compound & case & method & remark & energy relative to the Cmce (form 1) structure [meV/atom] \\
\hline
tetragonal tin monoxide & input geometry: Cmca, form 2 & DFT (LDA) & doubtful: it includes the strain energy of another functional's geometry & -141.2 \\